First-principles data

Ba₂SrCaTi₄O₁₂ (I4/mmm), -2% biaxial strain in the (110) plane by DFT (LDA) -> strain normal to the (110) plane 1.446 %
BaPTe₃ (P2₁/c) by DFT-PBEsol -> mean electron mass 0.47 electron masses
ordered W₀.₂₅Mo₀.₇₅O₂ (P6̄m2) by rev-vdW-DF2 -> mean electron mass 0.65 electron masses
TiN (Fm-3m), on the lattice of HfN by DFT-PBE -> bulk modulus 106 GPa [experiment: unstrained TiN (rock-salt, Fm-3m): bulk modulus = 318 GPa]
Mo₂Re (Fmmm), +1% biaxial strain in the (001) plane by DFT-PBEsol -> density of states within about 0.2 eV of the Fermi level 0.883 states/eV per atom, mean Fermi velocity 6.493 10⁵ m/s, energy relative to the unstrained cell 4.311 meV/atom, mean in-plane stress, positive in tension 4.809 GPa
Ga₃NPAs (P3m1) by DFT-PBEsol -> volume 18.2 Å³ per atom
L12 Fe₃Pd (Pm3̄m), spins alternating (111) planes by DFT-PBE -> density 9.012 g/cm³, mean distance to the nearest neighbour 2.598 Å
YGa₂AlN₄ (Pm), +1.6% uniaxial strain along [100] by PET-OMat-S (machine-learned potential) -> volume 13.0 Å³ per atom
GeSb2Te4, sheet, +3% biaxial strain in its plane by DFT-PBE -> mean distance to the nearest neighbour 3.015 Å, height between the outermost atoms 10.84 Å, shortest distance from Te to its first shell of neighbours 2.873 Å, longest distance from Te to its first shell of neighbours 3.340 Å
PdP2 (C2/c) by DFT-PBE -> calculated smallest direct gap 0.726 eV
MgSnPbBr6 (P312), at 8 GPa by DFT-PBEsol (remark: without LO-TO splitting) -> top optical phonon 303 cm⁻¹
Li₂Eu₂Fe₁₅ (R3̄m) by PBE+U -> energy of formation 0.20 eV per atom